First-principles data

CePmCl5 (P21/m) by r2SCAN+U → electrons per atom (filled shells, Ce 5d) 1.4, electrons per atom (filled shells, Ce 4f) 1.3, band centre from the valence band top (filled shells, Ce 4f) -1.11 eV, electrons per atom (filled shells, Pm 5d) 1.6, band centre from the valence band top (filled shells, Pm 5d) -4.41 eV, electrons per atom (filled shells, Cl 3p) 5.4
Co5Ni3Al18 (Cm) by r2SCAN → electrons per atom (filled shells, Co 3d) 8.1, band centre from the Fermi level (filled shells, Co 3d) -1.97 eV, electrons per atom (filled shells, Ni 3d) 8.9, band centre from the Fermi level (filled shells, Ni 3d) -2.69 eV, electrons per atom (filled shells, Al 3p) 2.2, band centre from the Fermi level (filled shells, Al 3p) -4.25 eV
PdPt5Ga2 (Pbam) by r2SCAN → electrons per atom (filled shells, Pd 4d) 9.2, band centre from the Fermi level (filled shells, Pd 4d) -3.08 eV, electrons per atom (filled shells, Pt 5d) 8.9, band centre from the Fermi level (filled shells, Pt 5d) -3.34 eV, electrons per atom (filled shells, Ga 4s) 1.3, band centre from the Fermi level (filled shells, Ga 4s) -6.57 eV
Li3CmAs2 (P-3m1) by r2SCAN → electrons per atom (filled shells, Cm 6d) 2.1, electrons per atom (filled shells, Cm 5f) 7.1, band centre from the Fermi level (filled shells, Cm 5f) -3.87 eV, electrons per atom (filled shells, As 4s) 1.6, band centre from the Fermi level (filled shells, As 4s) -10.68 eV, electrons per atom (filled shells, As 4p) 4.4
Mn2Ni4GaAl (P4/mmm) by r2SCAN → electrons per atom (filled shells, Ga 4p) 2.8, band centre from the Fermi level (filled shells, Ga 4p) -4.07 eV, electrons per atom (filled shells, Al 3p) 2.8, band centre from the Fermi level (filled shells, Al 3p) -4.02 eV
Ti2Fe2Ir2ZnAl (P-4m2) by r2SCAN → electrons per atom (filled shells, Ti 3d) 2.9, band centre from the Fermi level (filled shells, Ti 3d) -2.47 eV, electrons per atom (filled shells, Fe 3d) 6.9, band centre from the Fermi level (filled shells, Fe 3d) -1.73 eV, electrons per atom (filled shells, Ir 5d) 8.1, band centre from the Fermi level (filled shells, Ir 5d) -3.38 eV
MgPo(BO3)2 (R-3) by r2SCAN → electrons per atom (filled shells, B 2p) 1.0, band centre from the valence band top (filled shells, B 2p) -4.82 eV, electrons per atom (filled shells, Po 6p) 1.6, band centre from the valence band top (filled shells, Po 6p) -5.17 eV, electrons per atom (filled shells, O 2p) 5.0, band centre from the valence band top (filled shells, O 2p) -3.22 eV
V2MoSi6 (C222) by r2SCAN → electrons per atom (filled shells, V 3d) 4.2, band centre from the Fermi level (filled shells, V 3d) -2.06 eV, electrons per atom (filled shells, Mo 4d) 5.7, band centre from the Fermi level (filled shells, Mo 4d) -3.24 eV, electrons per atom (filled shells, Si 3p) 2.7, band centre from the Fermi level (filled shells, Si 3p) -4.85 eV
Ba2AgAl3Sn4 (P-4m2) by r2SCAN → electrons per atom (filled shells, Sn 5s) 1.4, band centre from the Fermi level (filled shells, Sn 5s) -7.60 eV, electrons per atom (filled shells, Sn 5p) 3.1, band centre from the Fermi level (filled shells, Sn 5p) -2.89 eV
Ba3NbF10 (Cmcm) by r2SCAN → electrons per atom (filled shells, Ba 5p) 5.9, band centre from the valence band top (filled shells, Ba 5p) -12.85 eV, electrons per atom (filled shells, Nb 4d) 2.5, band centre from the valence band top (filled shells, Nb 4d) -5.28 eV, electrons per atom (filled shells, F 2p) 5.6, band centre from the valence band top (filled shells, F 2p) -5.78 eV
SrPdCuGa (R3m) by r2SCAN → electrons per atom (filled shells, Pd 4d) 9.4, band centre from the Fermi level (filled shells, Pd 4d) -3.33 eV, electrons per atom (filled shells, Cu 3d) 9.8, band centre from the Fermi level (filled shells, Cu 3d) -3.08 eV, electrons per atom (filled shells, Ga 4s) 1.4, band centre from the Fermi level (filled shells, Ga 4s) -6.73 eV
CoNi2CuAl4 (R-3m) by r2SCAN → electrons per atom (filled shells, Co 3d) 8.0, band centre from the Fermi level (filled shells, Co 3d) -2.25 eV, electrons per atom (filled shells, Ni 3d) 9.0, band centre from the Fermi level (filled shells, Ni 3d) -2.53 eV, electrons per atom (filled shells, Cu 3d) 9.7, band centre from the Fermi level (filled shells, Cu 3d) -4.31 eV
AgPtScO4 (Imma) by r2SCAN → electrons per atom (filled shells, O 2p) 4.9, band centre from the valence band top (filled shells, O 2p) -3.96 eV
CoRuGaSi (F-43m) by r2SCAN → electrons per atom (filled shells, Co 3d) 8.0, band centre from the Fermi level (filled shells, Co 3d) -2.24 eV, electrons per atom (filled shells, Ru 4d) 7.6, band centre from the Fermi level (filled shells, Ru 4d) -3.28 eV, electrons per atom (filled shells, Ga 4s) 1.0, band centre from the Fermi level (filled shells, Ga 4s) -8.56 eV
KFePd3O8 (Cm) by r2SCAN → electrons per atom (filled shells, K 3p) 6.0, band centre from the valence band top (filled shells, K 3p) -12.97 eV, electrons per atom (filled shells, Fe 3d) 5.7, band centre from the valence band top (filled shells, Fe 3d) -4.34 eV, electrons per atom (filled shells, Pd 4d) 7.9, band centre from the valence band top (filled shells, Pd 4d) -4.43 eV
Rb2PtAs2 (Cmcm) by r2SCAN+rVV10 → electrons per atom (filled shells, As 4p) 3.9, band centre from the valence band top (filled shells, As 4p) -3.05 eV
La12Zn5In (Immm) by r2SCAN → electrons per atom (filled shells, La 5d) 2.4, band centre from the Fermi level (filled shells, La 5d) -1.07 eV, electrons per atom (filled shells, La 4f) 0.1, band centre from the Fermi level (filled shells, La 4f) -0.71 eV, electrons per atom (filled shells, Zn 3d) 9.9, band centre from the Fermi level (filled shells, Zn 3d) -7.18 eV
Na2IrTeO6 (R3) by r2SCAN → electrons per atom (filled shells, O 2p) 5.0, band centre from the valence band top (filled shells, O 2p) -4.06 eV
copper gallium ditelluride (R3m) by r2SCAN+rVV10 → electrons per atom (filled shells, Cu 3d) 9.8, band centre from the Fermi level (filled shells, Cu 3d) -2.72 eV, electrons per atom (filled shells, Ga 4s) 1.2, band centre from the Fermi level (filled shells, Ga 4s) -7.73 eV, electrons per atom (filled shells, Ga 4p) 1.8, electrons per atom (filled shells, Te 5s) 1.7
Ba3Sr2Ca2 (C2/m) by r2SCAN → electrons per atom (filled shells, Ba 5p) 6.0, band centre from the Fermi level (filled shells, Ba 5p) -14.59 eV
La2Pd6Ge (R-3m) by r2SCAN → electrons per atom (filled shells, Ge 4s) 1.3, band centre from the Fermi level (filled shells, Ge 4s) -9.62 eV, electrons per atom (filled shells, Ge 4p) 2.8, band centre from the Fermi level (filled shells, Ge 4p) -3.64 eV
Nd6Pd13Zn4 (Im-3m) by r2SCAN → electrons per atom (filled shells, Nd 5d) 2.1, band centre from the Fermi level (filled shells, Nd 5d) -2.61 eV, electrons per atom (filled shells, Pd 4d) 9.4, band centre from the Fermi level (filled shells, Pd 4d) -3.12 eV, electrons per atom (filled shells, Zn 3d) 10, band centre from the Fermi level (filled shells, Zn 3d) -7.28 eV
IrInGa (Pnma) by r2SCAN → electrons per atom (filled shells, Ga 4s) 1.0, band centre from the Fermi level (filled shells, Ga 4s) -7.02 eV, electrons per atom (filled shells, Ga 4p) 2.1, band centre from the Fermi level (filled shells, Ga 4p) -4.26 eV
LiVOsGe (F-43m) by r2SCAN → electrons per atom (filled shells, V 3d) 3.9, band centre from the valence band top (filled shells, V 3d) -1.84 eV, electrons per atom (filled shells, Os 5d) 7.2, band centre from the valence band top (filled shells, Os 5d) -2.86 eV, electrons per atom (filled shells, Ge 4s) 1.3, band centre from the valence band top (filled shells, Ge 4s) -9.72 eV